According to r2SCAN+rVV10, an Cu adatom on free-standing bicrystalline graphene with a pentagon-heptagon tilt boundary, θ = 21.8° (remark: not checked against measurements) has an out-of-plane migration barrier through the layer from the landing site of 5.04 eV.
According to r2SCAN+rVV10, an individual Se atom on a suspended, defect-free single-layer h-BN membrane (remark: r2SCAN+rVV10 missed the one such barrier measured; bonds of the sheet break open; the atom probably desorbs more easily than it passes) has a sheet-crossing barrier Eb referenced to the landing site of 7.81 eV.